PBEsol gives ScAlN2 (C2/m) a static dielectric constant of 40.5.
When SrCl2 (Fm-3m) is measured, the static permittivity is 9.19 (298 K). PBEsol gives fluorite-type strontium chloride a static dielectric constant of 7.8.
LDA gives LaAsO4 (I41/amd) (at 16 GPa) a static dielectric constant of 9.8.
PBE+D3(BJ) predicts that 3R-WS2 (R3m) has a static dielectric constant of 11.8.
PBEsol gives rock-salt CsH (Fm-3m) a static dielectric constant of 9.7.
Experimentally, unstrained Al2O3 (α, R-3c) has a static permittivity of 10 (ceramic). PBEsol predicts that Al2O3 (alumina) (R-3) (uniaxially strained by +1% along [0001]) has a static dielectric constant of 9.3.
PBEsol predicts that CaCN2 (R-3m) (+1% biaxial strain in the (0001) plane, other dimensions held) has a static dielectric constant of 8.3.
PBE+D3(BJ) predicts that SiSSe (P3m1) (+0.75% shear deformation between [1-100] and [0001]) has a static dielectric constant of 13.6.